crystal & symmetry & case & functional & remark & surface energy γ [J/m^2] \\
\hline
monoclinic Hg$_2$InBi$_5$(22-1) & Cm & - & r2SCAN+rVV10 & - & 0.5 \\
rhombohedral Sc$_3$GaO$_6$(21-34) & R-3 & - & r2SCAN & - & 1.4 \\
alpha-MgPd3 & I4/mmm & (114) surface & r2SCAN & - & 1.4 \\
SmBiTe3 & R3m & (11-20) surface & r2SCAN+rVV10 & - & 0.7 \\
orthorhombic Na$_2$MgBr$_4$(100) & Cmmm & - & r2SCAN+rVV10 & - & 0.3 \\
TaSe2 & P-6m2 & (0001) surface & r2SCAN+D4 & - & 0.1 \\
FeCo3 & Pm-3m & (221) surface & r2SCAN & - & 2.7 \\
chalcopyrite AgAlSe$_2$(110) & - & - & r2SCAN & - & 0.4 \\
tetragonal PtSe(110) & P4$_2$/mmc & - & r2SCAN+rVV10 & - & 1.0 \\
LaAuGe & P63mc & (10-13) surface & r2SCAN & - & 1.1 \\
orthorhombic Ti$_6$InBi(100) & Amm2 & - & r2SCAN & - & 1.4 \\
Ba2Si5N8 & Pmn21 & (112) surface & r2SCAN+rVV10 & may be polar & 2.1 \\